DFT results

Task: estimate the PBEsol result for Sc2AlN3 (Cm) (on the lattice of In2AlN3) (remark: doubtful).
Answer: electron effective mass 1.17 mₑ